1. Ge₃C₂ [Imm2, #44], neutral Hᵢ defect, periodic cell with 30 atoms: HSE03 DOS within ~0.4 eV of EF 0.064 states/eV per atom